Formula	Symmetry	Theory	Anisotropy constant K [MJ/m³]	Magnetocrystalline anisotropy energy [meV per magnetic atom]
Sc3FeRh4	P4/mmm	r2SCAN + spin-orbit coupling	-0.69	-0.54